DFT-r2SCAN predicts that a (001) slab of ZrNi4As2 [P42/mnm] (9.3 Å slab) has a work function φ of 4.50 eV.

AM05 gives V_Te^0 in rock-salt barium telluride [Fm-3m] (32-atom simulation cell, Te-rich chemical potentials) (remark: doubtful: it includes the strain energy of another functional's geometry) a ΔEf of 3.62 eV.

DFT-HSE06 predicts that Se substituting for Cl in Rb2Cs2PCl [R-3m] (1 in 4) has a total magnetization of the cell of 1 Bohr magnetons and a highest spin moment of any atom of 0.136 Bohr magnetons.

LAK predicts that KPt2Se3 [R-3m] has a formation energy from the elements of -0.80 eV per atom.

DFT-PBEsol predicts that N_O (next to 1 I) in Rb2O6IBr [R3m] (16.7% N doping) has an a of 6.283 Å, a cell parameter along the c axis of 16.05 Å, a mean dopant–nearest-neighbour distance of 1.905 Å and a change in average atomic volume of 1.918 %.

optB88-vdW predicts that a (110) slab of silicon (Si) (hydrogen-terminated film, 15.4 Å thick) has a conduction band minimum below the vacuum level of 3.89 eV.

DFT-PBE predicts that a (10-10) slab of GeHfO4 [P63mc] (5.2 Å slab) has a conduction band minimum below the vacuum level of 4.65 eV.

DFT (LDA) gives the (010) surface of In3AlAs4 [Cm] (6.3 Å film) a conduction band minimum below the vacuum level of 4.92 eV.